## Pt2NiAl4 (10-10) surface (space group #166), 3.6 Å film
HISS results
work function φ: 4.13 eV

## Ag2AlInSe4 (space group #5)
PET-OMat-S (machine-learned potential) results
volume: 27.1 Å^3/atom

## Rb2PdSSe (space group #36)
PET-MAD-S 1.6 (machine-learned potential) results
bulk modulus: 32 GPa

## MnCo3Al4 (1 1 0) surface (space group #123), 4.0 Å film
HSE results
DOS within ~0.2 eV of EF: 0.180 states/eV per atom
maximum local spin moment: 3.994 Bohr magnetons

## Lu2TiSiO7 (space group #8)
r²SCAN results
a-axis lattice constant: 6.715 Å
lattice parameter b: 9.021 Å
c-axis length: 4.973 Å

## InAl4P2As3 (space group #119), indium-site cadmium (Cd_In), 1 in 5
DFT-LDA results
remark: doubtful: it includes the strain energy of another functional's geometry
substitutional energy: 0.95 eV

## α-zinc silicate, zinc-site magnesium (Mg_Zn) (site 1 of 2), 1 in 12
HSE results
computed widest gap in the density of states around EF: 4.870 eV
computed HOMO-LUMO gap: 4.870 eV
expt.: undoped Zn2SiO4 (willemite, R-3): band gap 5.4 eV

## Fr2KAlCl6 (space group #225)
GGA-PBEsol results
electron effective mass m*: 0.38 mₑ